Calculated properties

Ag4Au5In6 in Cm, lead on the silver site (site 3 of 4), substituted fraction x = 1/12
functional: r2SCAN
energy of substitution: -0.4 eV

PdSb3Zr2 in P-4m2, neutral vacancy on the antimony sublattice (5-fold site), relative to the pure elements, supercell of 24 atoms
functional: PBEsol
ΔEf: 2.8 eV

Hf3S2SeTe3 in P31m, freestanding sheet, thickness 1 layer
functional: r2SCAN+D3(BJ)
electron affinity (EA): 4.7 eV

GeTiZr (0 0 1) in I4/mmm, 14.8 Å thick layer
functional: optB88-vdW
electron work function: 2.9 eV

Ti6PtAu in Pm-3, Pd substituting for Au, 1 in 4
functional: r2SCAN
energy of substitution: 0.2 eV

Ag3LaNi2 in P6/mmm, manganese on the nickel site, substituted fraction x = 1/12
functional: SevenNet-l3i5 (machine-learned potential)
energy of substitution: 0.5 eV

BiSbSrZn in C2/m, neutral vacancy on the strontium sublattice, relative to the pure elements, supercell of 32 atoms
functional: SOGGA
remark: doubtful: it includes the strain energy of another functional's geometry
ΔEf: 3.2 eV

PSc3 (0 1 0) in Pnma, 8.3 Å thick layer
functional: HSE06
remark: doubtful: it includes the strain energy of another functional's geometry
surface energy γ: 1.6 J/m^2